Computed values

| crystal | case | theory | remark | activation energy of the reaction from the adsorbed state, from the local Arrhenius slope at 400 °C [eV] | lg(k/s⁻¹) for the reaction starting from the adsorbed state, 400 °C | log10(k_rev/s⁻¹) at 400 °C | lg of the reactive collision probability at the surface at 400 °C |
|---|---|---|---|---|---|---|---|
| a-SiO2 with an OH site density of 4.1 sites/nm² | reaction O-H* + MoO2Cl2 → O-MoO2Cl* + HCl at a full inhibitor layer of butanoic acid (bound by nPrCOOH + OH* → C4H7O2* + H2O; 3.4 per nm²), 1.45 nm² slab cell, gas phase at 10 Pa | transition-state theory on rev-vdW-DF2//r2SCAN+rVV10 | not checked against measurements; an unconfirmed saddle; one patch of a glass that a learned potential made; the slab has a lower form; with estimated vibrations | 1.64 | 0.9 | 12.2 | -12.4 |